DFT results

At the DFT-PBEsol level, ordered W₀.₅Mo₀.₅Ru₃ (No. 187) shows a lattice parameter a of 5.439 angstrom and a c-axis length of 4.318 angstrom.